{"compound": "MgO: MgO with 1 B, 1 O and 2 H added, and 2 Mg removed, in charge state −1, structure e1a1c7", "method": "r²SCAN", "energy from the start [eV]": -0.97}
{"compound": "MoTe2, doped with 10^18.5 cm⁻³ Sb, grown at 650 °C with anion share 0", "method": "VASP (PBEsol)", "remark": "an upper limit", "log10 of the compensating charge per cm³": 12}
{"compound": "LaPtSb", "space_group": "F-43m", "method": "HSE", "computed band gap [eV]": 0.78}
{"compound": "CoSmSi2", "space_group": "Cmcm", "system": "(110) surface", "method": "RPBE", "adsorption energy of H by RPBE [eV]": -0.29, "adsorption energy of N by RPBE [eV]": -0.63, "adsorption energy of H less that of N by RPBE [eV]": 0.34}
{"compound": "Ho5Ir3", "space_group": "P63/mcm", "method": "r²SCAN", "volume [Å³ per atom]": 22.6}
{"compound": "HfO2: monoclinic HfO2 with 2 Ta added, and 2 Hf and 1 O removed, in charge state +2, structure 70d07e", "method": "Our DFT code (PBEsol)", "energy from the start [eV]": -0.35}
{"compound": "GeVSe", "space_group": "P4/nmm", "system": "no spin", "method": "r²SCAN", "density [g/cm³]": 7.00, "cohesive energy [eV/atom]": 3.98, "states at Fermi level [per eV per atom]": 0.926}
{"compound": "Hg2SrF6", "space_group": "P-3m1", "method": "r²SCAN", "density [g/cm³]": 7.48, "energy above competing phases [meV/atom]": 6, "cohesive energy [eV/atom]": 3.37}
{"compound": "GaAs with 2×10¹³ cm⁻³ Ge at +0.52% strain", "method": "effective-mass theory with HSE06 parameters and dopant level, in ionisation statistics", "freeze-out temperature [K]": 37.1}
{"compound": "antifluorite K2Se", "method": "G₀W₀@r²SCAN (with r²SCAN's spin-orbit coupling added)", "computed least direct gap by G0W0 with spin-orbit coupling [eV]": 4.09, "computed excess of the least direct gap over the band gap by G0W0 with spin-orbit coupling [eV]": 0.09}
{"compound": "HO–Si(O)(O)–Si–CH3 dimer reconstruction", "method": "GGA-PBE", "strain and crowding energy [eV per dimer]": 0.58, "ionisation energy [eV]": 4.25}
{"compound": "YH", "space_group": "P4_2/mmc", "system": "(112) surface", "method": "r²SCAN+rVV10", "surface energy [J/m²]": 1.32}
{"compound": "Al4Ir3Os", "space_group": "I4/mmm", "method": "r²SCAN", "net moment [μB per atom]": 0.00}
{"compound": "AlN: AlN with 1 C, 1 Si and 2 H added, and 1 Al and 1 N removed, structure f61af8", "method": "Our DFT code (PBEsol)", "energy from the start [eV]": -0.04}
{"compound": "ZnPdRa", "space_group": "P4/nmm", "system": "(001) surface", "method": "r²SCAN", "surface energy [J/m²]": 0.15}
{"compound": "AuGa2 (C1) (Ga richness: 0.2)", "method": "Our DFT code (PBE, five facets)", "share of the leading facets [%]": 70.9}